Simulation summary

| Formula | Symmetry | Functional | Zn c-axis RMS displacement at 298 K [Å] | Zn RMS displacement ⊥ c at 298 K [Å] | B c-axis RMS displacement at 298 K [Å] | B RMS displacement ⊥ c at 298 K [Å] | C c-axis RMS displacement at 298 K [Å] | C RMS displacement ⊥ c at 298 K [Å] |
|---|---|---|---|---|---|---|---|---|
| ZnB2C8N8 | P-3m1 | r²SCAN+rVV10 | 0.150 | 0.129 | 0.129 | 0.133 | 0.144 | 0.150 |